First-principles data

optB88-vdW run on ordered CsBr₀.₅Cl₀.₅ (P4/mmm) finished: average volume per atom = 37.0 Å³/atom
HSE06@PBE run on GeN₄SiZn₂ (P2₁) finished: calculated band gap E_g = 4.18 eV
DFT (PBEsol) run on BaCaO₆Ti₂ (P4/mmm), -0.75% (001) biaxial strain finished: ε_⊥ (normal to the (001) plane) = 0.476 %
PBE+U run on FeO₅PbTa (C2/c) finished: largest on-site spin moment = 4.220 Bohr magnetons
DFT-LDA run on BaHf₂O₆Sr (P4/mmm), shear strain of +4.5% between the [001] and [110] directions (remark: doubtful: the result may have an error that comes from the set-up or the analysis) finished: m_e* = 0.44 m_0
PET-OMAD-S (machine-learned potential) run on AgAl₆AuLa₂ (P4mm), uniaxially strained by +1% along [010] finished: average volume per atom = 20.5 Å³/atom
PET-OMAD-S (machine-learned potential) run on lead iodide (PbI₂), 2D slab (remark: without LO-TO splitting) finished: maximum zone-center phonon frequency (no LO-TO splitting) = 114 1/cm
HSE06@PBE run on BaHf₂O₆Pb (P4/mmm) finished: calculated band gap E_g = 4.68 eV
DFT-LDA run on PtAu3Sn4 (P2/m) finished: average DOS within approximately ±0.2 eV of the Fermi level = 0.344 states/eV per atom
DFT (PBE) run on As₂Co₃Ho₃P (I4₁md) finished: average volume per atom = 17.7 Å³/atom
DFT (PBE) run on CoFe₂MnPt₂ (P2/m) finished: spin polarisation of the electronic states near the Fermi level = -50.53 %
DFT (PBEsol) run on YSc2InN4 (P2/m), +1.5% biaxial strain in the (001) plane finished: average volume per atom = 12.5 Å³/atom
PET-OMAD-S (machine-learned potential) run on ordered Zr₀.₁₂₅Ti₀.₈₇₅Si (Amm2) (remark: without LO-TO splitting) finished: maximum zone-center phonon frequency (no LO-TO splitting) = 404 1/cm
DFT (PBE) run on matlockite-type BaFI, -2.25% [110] uniaxial strain, lateral dimensions fixed finished: m_e* = 0.51 m_0
DFT (PBEsol) run on KLiNb₂Se₄ (P3̄m1), uniaxially strained by +2% along [112̄0] finished: average volume per atom = 20.1 Å³/atom
DFT (PBE) run on BaSnHf2O6 (Amm2), +1% uniaxial strain along [100] finished: lattice parameter along the a axis = 8.446 Å, unit-cell edge length b = 5.900 Å, unit cell dimension c = 5.991 Å, crystal density = 7.887 g/cm^3, mean nearest-neighbour (NN) spacing = 2.161 Å, d_min(Ba–first shell) = 2.873 Å